DFT results

| compound | case | method | remark | solute binding energy at the most stable site relative to a substitutional site in bulk WSi2, negative if bound [eV] |
|---|---|---|---|---|
| Cu-for-Si substitution at the (103)[010] symmetric tilt grain boundary in WSi2 with the C11b structure | 1.00 nm² per solute atom | r2SCAN | not checked against measurements | -0.89 |